Simulation summary

According to r2SCAN+rVV10, the etch step F(g) → F (on its neighbour Si), with none of the surface's bonds parted, though Ge-Si is stretched to 3.0 Å (the first reaction of F• near the Si-Si back bond of (*GeF)(*Si)2SiF) on F-terminated Si$_{0.5}$Ge$_{0.5}$(100)-(2×1) surface with one F per dimer atom (near the site: one Si atom starts bonded to Si at 2.35, Ge at 2.39, Ge at 2.40, Ge at 2.40 Å, 1.22 nm² cell) (remark: its electronic state is in doubt; one random arrangement of the alloy) has a ZPE correction to the reaction energy (separated reactants → product) of 0.05 eV. According to r2SCAN+rVV10, the reaction In(CH3)2* → InCH3* + CH3* (decomposition of an adsorbed fragment; the group's CH3 moves to a surface In atom that is three or more bonds from its site, and its In atom bonds to a surface N atom that is two bonds from its site) at two bonded surface atoms (In-H and N-In(CH3)2) on otherwise unpassivated InN(10$\bar{1}$0) surface (1.61 nm² cell) (remark: the initial surface has a lower form; the surface rearranged as it relaxed) has a ZPE(final state) − ZPE(initial state) of -0.01 eV. According to r2SCAN+rVV10, the reaction O-Mn(EtCp)* + NH3 → O-Mn(NH2)* + EtCpH (co-reactant's ligand exchange; following O-H* + Mn(EtCp)2 → O-Mn(EtCp)* + EtCpH; the grafted Mn is bonded to one O and one OH of the surface) on α-cristobalite SiO2(101) with 4.9 single silanols per nm² (1.63 nm² cell) (remark: other bonds change too) has a ZPE(separated products) − ZPE(separated reactants) of 0.14 eV. At the r2SCAN+rVV10 level, the reaction Ga-O + HCl → Ga-Cl + H-O of one molecule with one Ga-O bond in Ga$_2$O$_3$ (amorphous) (at one 1.84 Å bond picked as typical, with the attacked Ga bonded to 4 O, and the leaving O to 3 Ga at angles of 114° and 114° to the bond) (remark: a learned potential made the glass; other bonds change too; the molecule falls apart with no barrier; the attacked bond doesn't fully break) shows a ΔE$_{ZPE}$ for the reaction (starting from the free gas and the empty glass) of 0.16 eV.